Simulation summary

Q: What does HSE06 give for S on N's site next to a vacancy of Ga in wurtzite GaN [P63mc] (charge 0, spin 1, about C1 symmetry, nucleus: Ga with 4 N at 1.93 to 1.95 Å, 1.93 Å from the atom with the most spin)?
A: The ⁶⁹Ga quadrupolar coupling constant CQ is 9.66 MHz, the η_EFG is 0.59, the ∫(ρ↑ − ρ↓) dV over the atom's Voronoi cell is -0.005 electrons, the s-orbital spin population in the atom's PAW sphere is -0.006 electrons, the p-orbital spin population in the atom's PAW sphere is -0.011 electrons and the Nd↑ − Nd↓ in the atom's PAW sphere is 0.009 electrons.

Q: What does DD-PBE0 on HSE06 geometries give for Te substituting for O (Te(O)) in monoclinic Ga2O3 (charge +1, spin 1/2, on the O site with 3 Ga at a mean 1.91 Å, about Cs symmetry, nucleus: Ga with 4 O at 1.82 to 1.89 Å, 3.12 Å from the atom with the most spin, mean of 2 alike) (remark: this charge is never the stable one)?
A: The ⁶⁹Ga quadrupolar coupling constant CQ is 18.4 MHz and the ∫(ρ↑ − ρ↓) dV over the atom's Voronoi cell is 0.009 electrons.